Simulation summary

crystal, symmetry, theory, λ_dip (reflectance) [nm], dip reflectance [%]
calcium copper aluminum silicide CaCu2AlSi, No. 44, DFT (r2SCAN), 490, 44
Pd-Au-Ga compound Pd3Au3Ga2, No. 189, DFT (r2SCAN), 530, 46
Ni-Au-Bi compound NiAuBi, No. 216, DFT (r2SCAN), 740, 61
Sc-Ir-Ga compound ScIr2Ga7, No. 139, DFT (r2SCAN), 570, 50
nickel aluminum germanide NiAlGe, No. 129, DFT (r2SCAN), 470, 39
Mg-Ga-Al compound Mg3Ga4Al4, No. 71, DFT (r2SCAN), 610, 67
NiAs-type PtSn, P63/mmc, DFT (r2SCAN), 520, 56
TiNi4Rh, F-43m, DFT (r2SCAN), 470, 62
niobium iridium sulfide Nb2IrS6, No. 12, r2SCAN+rVV10, 670, 30
Heusler InPt2Sc, -, DFT (r2SCAN), 480, 29
Mg2GaAl9, P4/mmm, DFT (r2SCAN), 720, 80
YGaAl2, Cmcm, DFT (r2SCAN), 740, 52
BaSi6, Im-3m, DFT (r2SCAN), 670, 23
Zr-Cu-Al compound Zr3Cu3Al2, No. 189, DFT (r2SCAN), 670, 49
YbPd3, Pm-3m, DFT (r2SCAN), 620, 37
CaIrSn, Pnma, DFT (r2SCAN), 420, 40